Calculations on a Si dangling bond (backed by three Si, a centre of the Pb family) near the interface of SiO2 on Si(001) under 1.5% biaxial tension (0.9 Å into the Si from interface 1) with HISS (remark: one site in one model; one charge is only metastable; the same calculation in HSE06 failed its lab check) yield a (+1/0) charge transition level above the Si VBM of -0.02 eV.

With DFT-r2SCAN, we obtain for an interstitial H atom near the interface of a Si4O5N2 layer on Si(001) (2.4 Å into the Si from interface 1, bonded to 2 Si at charge +1, bonded to 1 Si at charge -1) (remark: one site in one model; its depth differs with its charge; the same calculation in HSE06 missed its lab check) a (+1/-1) charge transition level above the Si VBM of 0.60 eV.

Calculations on an O vacancy near the interface of HfO2/SiO2 on the (001) surface of Si (Si(001)/a-SiO2 interface 1, upper Si face, 2.2 Å inside the SiO2, site with 2 nearest-neighbor Si) with TASK (remark: one site in one model; one charge is only metastable; not converged with the cell's size; the same calculation in HSE06 missed its lab check) yield a (+2/+1) charge transition level above the Si VBM of -1.39 eV, a (+2/0) charge transition level above the Si VBM of -1.07 eV and a (+1/0) charge transition level above the Si VBM of -0.74 eV.

With TASK, we obtain for a Si dangling bond (backed by two Si and one O) with Sb in place of the Si near the interface of HfO2 on Si(001) (in the silicon, 0.5 Å away from interface 1 with HfO2, top (001) face) (remark: one site in one model; a metastable level in HSE06; the same calculation in HSE06 missed its lab check) a (0/-1) charge transition level above the Si VBM of 0.89 eV and a (-1/-2) charge transition level above the Si VBM of 1.00 eV.

With DFT-HSE06, we obtain for an interstitial H atom near the interface of a Si3N4 layer on Si(001) (0.5 Å into the Si from interface 1, bonded to 1 N at charge +1, bonded to 1 Si at charge -1) (remark: one site in one model; a metastable level; the H stays a proton, with its electrons on the stack's own atoms; its depth differs with its charge; this method missed its lab check) a (0/-1) charge transition level above the Si VBM of 0.65 eV, an E_CBM(Si) − ε(0/-1) of 0.48 eV, an Et − Ev (0/-1), a-Si3N4 of 2.16 eV and a thermodynamic transition level (0/-1), energy below the conduction band minimum of amorphous Si3N4 of 2.28 eV.